Computed values

Formula & System & Method & Remark & Reaction barrier measured from the adsorbed reactant [eV] \\
\hline
the reaction Ti(CH3NCH2)(N(CH3)2)Cl2* → Ti(N(CH3)2)Cl2* + CH3NCH2* on N/Ti-terminated TiN(100) & - & rev-vdW-DF2 & this method missed its lab check & 1.12 \\
reaction cyclo[C(CH2CH3)CH2CH2CHCH]* → EtCpH* + H* on Rh(111) & EtCpH: 1-ethylcyclopentadiene & optB88-vdW//rev-vdW-DF2 & the same calculation in rev-vdW-DF2 missed its lab check & 0.41 \\